First-principles data

Task: estimate the r2SCAN+rVV10 result for the band of the rock of CH3 bonded to C (mixed with the C-C stretch of CH3 bonded to C; 2 modes per cell) at the reacting site before the step O-Ru(EtCp)* + N2H4 → O-Ru(NHNH2)* + EtCpH (earlier: Ru(EtCp)(dmpd) binds at O-H and loses dmpd as Hdmpd; dmpd = 2,4-dimethylpentadienyl) on α-cristobalite SiO2(101) slab bearing 4.9 single silanols (≡Si-OH) per square nanometer of surface (cell area 1.6 nm²) (remark: such values missed their lab check in r2SCAN+rVV10).
Answer: harmonic freq. (intensity-weighted avg.) 1090 cm^-1 and vibrational wavenumber in the harmonic approximation with hydrogen exchanged for deuterium 892 cm^-1